With r2SCAN, we obtain for GaSrB$_{2}$S$_{2}$O$_{4}$ (P$\bar{1}$) an E$_{form}$ of -1.95 eV/atom.
Calculations on BiSAt (P2$_{1}$/m) with BEEF-vdW yield an E$_{form}$ of -0.53 eV/atom.
Calculations on FeMnO$_{3}$ (R3) with WC (remark: doubtful: it includes the strain energy of another functional's geometry) yield an E$_{form}$ of -1.68 eV/atom.
Calculations on Zn2Al2O5 (Ima2) with r2SCAN yield an E$_{form}$ of -2.45 eV/atom.
With PBEsol+D3(BJ), we obtain for Na4BaP2 (R-3m) an E$_{form}$ of -0.56 eV/atom.
With PBEsol, we obtain for AlPtTi$_{6}$ (Pm$\bar{3}$) an E$_{form}$ of -0.45 eV/atom.
With MACE-MPA-0 (machine-learned potential), we obtain for CdGaAlSe3Te (P1) an E$_{form}$ of -0.66 eV/atom.
Calculations on Ti$_{2}$BaP$_{2}$ (I4/mmm) with r²SCAN+SOC yield an E$_{form}$ of -1.19 eV/atom.
Calculations on Cs2AgAuTe2 (P-6m2) with HSE06 yield an E$_{form}$ of -0.77 eV/atom.
With PBEsol, we obtain for CdZn5S4Te2 (P3m1) an E$_{form}$ of -0.59 eV/atom.
With LDA, we obtain for Ag4Br3I (Pm-3m) an E$_{form}$ of -0.43 eV/atom.
Calculations on HgCd$_{3}$S$_{2}$Se$_{2}$ (R3m) with SevenNet-0 (machine-learned potential) yield an E$_{form}$ of -0.50 eV/atom.
Calculations on Cu$_{2}$Rb$_{2}$SSe (Amm2) with LDA yield an E$_{form}$ of -0.73 eV/atom.
With MACE-MPA-0 (machine-learned potential), we obtain for ZnCdMg$_{6}$Te$_{8}$ (P4/mmm) an E$_{form}$ of -0.67 eV/atom.
Calculations on AlIrY (P$\bar{6}$2m) with PBEsol yield an E$_{form}$ of -0.88 eV/atom.
With HSE06, we obtain for Cu2CoIrS4 (Pm) (remark: doubtful) an E$_{form}$ of -0.48 eV/atom.
Calculations on ScCdSe$_{2}$ (R$\bar{3}$m) with PET-OMat-S (machine-learned potential) yield an E$_{form}$ of -1.04 eV/atom.
With HSE06, we obtain for Al$_{2}$AuNi (R3m) an E$_{form}$ of -0.15 eV/atom.
With r²SCAN+SOC, we obtain for Sn$_{2}$Cd$_{3}$SeTe$_{4}$ (I4mm) an E$_{form}$ of -0.37 eV/atom.
With PBEsol, we obtain for RuCrZrV (P4mm) an E$_{form}$ of -0.15 eV/atom.
With SevenNet-0 (machine-learned potential), we obtain for SrYAgSeTe2 (Cmcm) an E$_{form}$ of -1.34 eV/atom.
With WC, we obtain for Ti$_{2}$Ta (Cmmm) (remark: doubtful: it includes the strain energy of another functional's geometry) an E$_{form}$ of 0.10 eV/atom.
With r2SCAN, we obtain for ordered In$_{0.4}$Ga$_{0.6}$As (I$\bar{4}$m2) an E$_{form}$ of -0.41 eV/atom.
Calculations on V$_{2}$Nb$_{3}$Ge (Cmmm) with HSE06 yield an E$_{form}$ of -0.22 eV/atom.